Simulation summary

PBEsol+DMFT predicts that MgFe4Sn6 (I-42m) has a maximum long-time d-shell magnetic moment in the paramagnetic phase of 1.223 μ_B, a maximum equal-time d-shell moment of 2.039 μ_B and a quasiparticle mass enhancement factor m*/mb of 3.051.